Computed values

Q: What does ωB97X-D3(BJ) give for the bimolecular oxidative-addition reaction between RhH(CO)3(g) and PH3(g) producing RhH2(PH2)(CO)3(g)?
A: The internuclear distance R(P-H) of the ruptured bond in the reaction product is 2.60 Å, the P–H Mayer bond order in the product (broken bond) is 0.06, the Rh–P internuclear separation for the product's new bond is 2.40 Å, the Mayer bond index for the Rh-P bond formed in the product is 0.89, the Rh–H internuclear separation for the product's new bond is 1.57 Å and the Mayer bond index for the Rh-H bond formed in the product is 0.82.

Task: estimate the ωB97X-D3(BJ) result for the bimolecular oxidative-addition reaction between Ru(C6H6)(g) and PH3(g) producing RuH(C6H6)(PH2)(g).
Answer: internuclear distance R(P-H) of the ruptured bond in the reaction product 2.33 Å, P–H Mayer bond order in the product (broken bond) 0.13, Ru–P internuclear separation for the product's new bond 2.13 Å, Mayer bond index for the Ru-P bond formed in the product 1.48, Ru–H internuclear separation for the product's new bond 1.61 Å and Mayer bond index for the Ru-H bond formed in the product 0.81